Calculated properties

## orthorhombic Pr2NiO4 (Cmce)
HSE results
remark: 4f levels left out
computed Eg: 3.40 eV

## RbIr2F11 (Ibam)
r²SCAN results
formation energy from the elements: -1.90 eV/atom